r2SCAN meta-GGA run on cubic TlBH4 (F-43m) finished: mean Bader charge (Tl) = 0.76 e, mean Bader charge (B) = 1.78 e, mean Bader charge (H) = -0.64 e
r2SCAN meta-GGA run on La2MnIr3P4 (P-4m2) finished: volume = 17.3 Å³ per atom
r2SCAN+rVV10 run on orthorhombic AgPuNa2Sb2 (Pmc21) finished: field gradient Vzz (Ag) = 4.60 ×10²¹ V/m², field gradient's asymmetry (Ag) = 0.93
r2SCAN+SOC run on orthorhombic PtF4 (Fdd2) finished: valence spin splitting = 160 meV, conduction spin splitting = 16 meV